Calculated properties

monoclinic (N2Se2S)(CF3SO3) [P21/c] / HSE06 / calculated direct band gap 1.95 eV / calculated fundamental gap including spin–orbit effects 1.95 eV
CaSiAs2 [I-42d] / HSE06+D3 / calculated direct band gap 1.75 eV / calculated fundamental gap including spin–orbit effects 1.33 eV / crystal density 4.01 g cm⁻³ / energy above the lowest-energy combination of other phases 78 meV atom⁻¹
tetragonal Ba2ZrSe2S2 [I4/mmm] / HSE06 / calculated direct band gap 1.20 eV / calculated fundamental gap including spin–orbit effects 1.09 eV
rhombohedral ordered Mg0.8Hg0.2S [R3m] / HSE06 / calculated direct band gap 2.28 eV / crystal density 3.26 g cm⁻³ / energy above the lowest-energy combination of other phases 23 meV atom⁻¹